First-principles data

| Compound | Space group | Theory | Remark | Result |
|---|---|---|---|---|
| rhombohedral Hf2N2Ta | R3m, no. 160 | r²SCAN | - | calculated band gap 0.00 eV |
| FePtAl2 | P4/mmm | EAM (force field) | without LO-TO splitting | ω_max(Γ) 307 1/cm |